Computed values

* gaseous VCl3(NHtBu)⁺, singlet, cation of: (tert-butylamido)trichlorovanadium: ωB97M-V//ωB97X-D3(BJ) (remark: the ion is at best metastable) ΔE_elec(triplet − singlet) 0.55 eV